Computed values

* wurtzite GaN in P6_3mc, rhodium interstitial defect, charge +2, spin 1/2, about Cs symmetry, nucleus: Ga with 4 N at 1.94 Å, 4.19 Å from the atom with the most spin: HSE06 (remark: the isotropic part lacks core polarization) A_iso(⁶⁹Ga) 149 MHz, dipolar hyperfine coupling T(⁶⁹Ga) (A∥ = A_iso + 2T) 12.7 MHz
* monoclinic Ga2O3, zinc replacing gallium adjacent to nitrogen replacing oxygen, charge +3, spin 1/2, on the Ga site with 4 O at a mean 1.84 Å and the O site with 3 Ga at a mean 1.91 Å, about Cs symmetry, nucleus: Ga with 6 O at 1.86 to 2.25 Å, 2.62 Å from the atom with the most spin: r2SCAN on HSE06 geometries (remark: the isotropic part lacks core polarization; in a test radical the isotropic part was over 25% off the all-electron value) A_iso(⁶⁹Ga) 48.2 MHz, dipolar hyperfine coupling T(⁶⁹Ga) (A∥ = A_iso + 2T) 2.87 MHz
* zinc-blende GaAs, beryllium replacing gallium adjacent to antisite arsenic on the gallium sublattice, charge 0, spin 1/2, about Cs symmetry, nucleus: Ga with 4 As at 2.45 to 2.46 Å, 10.14 Å from the atom with the most spin: PBEsol on HSE06 geometries (remark: the isotropic part lacks core polarization) A_iso(⁶⁹Ga) 73.6 MHz, dipolar hyperfine coupling T(⁶⁹Ga) (A∥ = A_iso + 2T) 1.94 MHz
* bixbyite In2O3, zinc replacing indium adjacent to gallium replacing indium, charge 0, spin 1/2, on the In site with 6 O at a mean 2.18 Å and the In site with 6 O at a mean 2.19 Å, about C1 symmetry, nucleus: Ga with 6 O at 1.97 to 2.12 Å, part of the defect, 2.12 Å from the atom with the most spin: r2SCAN on HSE06 geometries (remark: a lower, rearranged state exists; the isotropic part lacks core polarization; in a test radical the isotropic part was over 25% off the all-electron value) A_iso(⁶⁹Ga) -43.9 MHz, dipolar hyperfine coupling T(⁶⁹Ga) (A∥ = A_iso + 2T) 0.78 MHz